DFT results

When CGe8Si3 (P3m1) is calculated with DFT-LDA, the formation energy is 0.26 eV per atom.

We ran r²SCAN on Ir2PdLi3 (Cmmm) and found that its formation energy is 0.00 eV per atom.

We ran r²SCAN on Na2ScO6Cl (R-3) and found that its volume is 10.0 Å³ per atom.

We ran r²SCAN on tolovkite (IrSbS) (P213) and found that its bulk modulus is 152 GPa.

We ran r²SCAN on Tl2VF6 (Fm-3m) (under uniaxial strain of +1.6% in the [111] direction, other dimensions fixed) and found that its spin polarisation near the Fermi level is 100 % and its uniaxial stress, positive in tension is 0.432 GPa.

We ran CAM-B3LYP on PbSnSSe (R3m) (at 2 GPa) (remark: doubtful: the cell's symmetry or starting geometry may have kept it from a lower structure) and found that its calculated smallest direct gap is 2.379 eV.

We ran HSE12 on BaMgC4 (Cmmm) and found that its calculated band gap is 3.53 eV.

When Sc4N2O3 (C2/m) is calculated with r²SCAN, the mean distance from the Sc site to its first shell of neighbours is 2.143 Å.